DFT results

Formula, Space group, Method, Work function [eV]
CuZn (201) surface, "P213, cubic", r²SCAN, 4.6